Calculated properties

Si2GeO6 (space group C222) | DFT-PBE (remark: doubtful: it includes the strain energy of another functional's geometry) | mixing enthalpy with respect to P6222 SiO2 and P6222 GeO2 4.738 meV/atom